Simulation summary

With r2SCAN+rVV10, we obtain for a neutral Co vacancy in CoNi2AgAl4 in P4/mmm (32-atom cell) (remark: doubtful) a net spin moment of the cell of 3.519 μB.